Simulation summary

CuPtCrO6 (copper platinum chromium oxide) (P-31c) by HSE -> calculated VBM–CBM gap 0.00 eV
Ta-Nb-Au compound TaNb12Au3 (Pmmm) by r²SCAN -> calculated VBM–CBM gap 0.00 eV
Cs2ReF7 (cesium rhenium fluoride) (C2/c) by HSE -> calculated VBM–CBM gap 3.61 eV
Ni-Al compound NiAl (R-3) by r²SCAN -> calculated VBM–CBM gap 0.00 eV; vs experiment: NiAl (CsCl structure, Pm-3m): band gap 0 eV (metallic, no gap)
AlCrSe3 (aluminum chromium selenide) (P2_1/m) by HSE -> calculated VBM–CBM gap 1.78 eV
KTl2Rh3F12 (R-3m) by HSE -> calculated VBM–CBM gap 3.22 eV
Ce2BiI2 (cerium bismuth iodide) (R-3m) by r2SCAN+rVV10 -> calculated VBM–CBM gap 0.00 eV
AlSnF5 (aluminum tin fluoride) (Immm) by HSE -> calculated VBM–CBM gap 4.95 eV